Calculations on Ge substituting for Al (site 1 of 2) in GaAl4P5 in Cm (1 in 12) with revPBE (remark: doubtful: it includes the strain energy of another functional's geometry) yield a substitution energy of 2.1 eV.